## Tl4PbTe3 (I4/mcm)
DFT-PBE results
lattice constant a: 8.993 Å
lattice constant c: 13.476 Å
measured: a = 8.841 Å (tetragonal)

## C40 VSi2
B3LYP results
spin moment of V: 0.29 μB